Calculations on substitutional I at the Mo site 0.1 Å below the Mo/Si-terminated (110) surface of tetragonal MoSi<sub>2</sub> (optimized geometry has I off its nominal site) with rev-vdW-DF2 (remark: metastable, as the impurity lies lower away from the site) yield a Δz of I from the topmost clean-surface atoms (positive outward) of 1.92 Å, an off-centre displacement of the iodine atom of 2.02 Å, a shortest d(I–Si) of 3.25 Å, an atoms-in-molecules (AIM) charge of iodine of -0.38 e and a max. host atom displacement of 0.10 Å.
Calculations on I_Si in TaSi<sub>2</sub>(10-12) (Si termination, depth 0.4 Å) (optimized geometry has I off its nominal site) with rev-vdW-DF2 yield a Δz of I from the topmost clean-surface atoms (positive outward) of 0.79 Å, an off-centre displacement of the iodine atom of 1.66 Å, a shortest d(I–Ta) of 2.82 Å, an atoms-in-molecules (AIM) charge of iodine of -0.44 e and a max. host atom displacement of 0.14 Å.
With rev-vdW-DF2, we obtain for I in place of one Si atom in the top plane of the Ni/Si-terminated NiSi(111) surface (axes b < a < c, I relaxes off the site) a Δz of I from the topmost clean-surface atoms (positive outward) of 0.74 Å, an off-centre displacement of the iodine atom of 0.80 Å, a shortest d(I–Ni) of 2.58 Å, a shortest d(I–Si) of 3.13 Å, an atoms-in-molecules (AIM) charge of iodine of -0.14 e and a max. host atom displacement of 0.14 Å.
With rev-vdW-DF2, we obtain for I in place of one Nb atom 2.2 Å below the Nb(110) surface a Δz of I from the topmost clean-surface atoms (positive outward) of -2.34 Å, an off-centre displacement of the iodine atom of 0.10 Å, a shortest d(I–Nb) of 2.86 Å, an atoms-in-molecules (AIM) charge of iodine of -0.80 e and a max. host atom displacement of 0.11 Å.
Calculations on iodine incorporated substitutionally at one lattice site 2.0 Å into ferromagnetic nickel from its (111) surface with rev-vdW-DF2 yield a Δz of I from the topmost clean-surface atoms (positive outward) of -1.86 Å, an off-centre displacement of the iodine atom of 0.14 Å, a shortest d(I–Ni) of 2.53 Å, an atoms-in-molecules (AIM) charge of iodine of 0.16 e, a change in the slab's magnetic moment of -3.0 μB and a max. host atom displacement of 0.24 Å.
Calculations on I incorporated at one Si lattice site lying 2.1 Å under the mixed Ru/Si termination of CsCl-type RuSi(110) with rev-vdW-DF2 yield a Δz of I from the topmost clean-surface atoms (positive outward) of -1.62 Å, an off-centre displacement of the iodine atom of 0.51 Å, a shortest d(I–Ru) of 2.51 Å, a shortest d(I–Si) of 2.93 Å, an atoms-in-molecules (AIM) charge of iodine of 0.25 e and a max. host atom displacement of 0.96 Å.
Calculations on substitutional I at a lattice site 4.6 Å below the stepped Ir(211) surface with rev-vdW-DF2 yield a Δz of I from the topmost clean-surface atoms (positive outward) of -4.53 Å, an off-centre displacement of the iodine atom of 0.06 Å, a shortest d(I–Ir) of 2.77 Å, an atoms-in-molecules (AIM) charge of iodine of 0.55 e and a max. host atom displacement of 0.11 Å.
With rev-vdW-DF2, we obtain for one I atom filling a single Sc vacancy 2.6 Å beneath the Al/Sc-terminated (111) facet of Al<sub>3</sub>Sc (optimized geometry has I off its nominal site) (remark: metastable, as a structure with a displaced host atom lies lower) a Δz of I from the topmost clean-surface atoms (positive outward) of -1.26 Å, an off-centre displacement of the iodine atom of 1.34 Å, a shortest d(I–Al) of 2.91 Å, a shortest d(I–Sc) of 3.30 Å, an atoms-in-molecules (AIM) charge of iodine of -0.88 e and a max. host atom displacement of 0.98 Å.
With rev-vdW-DF2, we obtain for I_Ta in Ta(110) (site depth 2.2 Å) a Δz of I from the topmost clean-surface atoms (positive outward) of -2.40 Å, an off-centre displacement of the iodine atom of 0.16 Å, a shortest d(I–Ta) of 2.85 Å, an atoms-in-molecules (AIM) charge of iodine of -0.77 e and a max. host atom displacement of 0.12 Å.
With rev-vdW-DF2, we obtain for the Si-terminated C54 TiSi<sub>2</sub>(111) slab with I substituted at one Si site 3.1 Å below the surface (c > b > a cell setting) (remark: the clean surface is partly reconstructed) a Δz of I from the topmost clean-surface atoms (positive outward) of -3.06 Å, an off-centre displacement of the iodine atom of 0.08 Å, a shortest d(I–Ti) of 2.62 Å, a shortest d(I–Si) of 2.76 Å, an atoms-in-molecules (AIM) charge of iodine of -0.64 e and a max. host atom displacement of 0.48 Å.
Calculations on a single I-for-Ni substitution (site depth 4.4 Å) in Ni-terminated δ-Ni<sub>2</sub>Si(100) (b < a < c setting) with rev-vdW-DF2 (remark: metastable, as a structure with a displaced host atom lies over 1 eV lower) yield a Δz of I from the topmost clean-surface atoms (positive outward) of -4.00 Å, an off-centre displacement of the iodine atom of 0.41 Å, a shortest d(I–Ni) of 2.48 Å, a shortest d(I–Si) of 2.76 Å, an atoms-in-molecules (AIM) charge of iodine of 0.01 e and a max. host atom displacement of 0.78 Å.
With rev-vdW-DF2, we obtain for I in place of one Si atom 4.5 Å below the Si-terminated CoSi2(111) surface a Δz of I from the topmost clean-surface atoms (positive outward) of -4.47 Å, an off-centre displacement of the iodine atom of 0.07 Å, a shortest d(I–Co) of 2.41 Å, a shortest d(I–Si) of 2.82 Å, an atoms-in-molecules (AIM) charge of iodine of -0.03 e and a max. host atom displacement of 0.35 Å.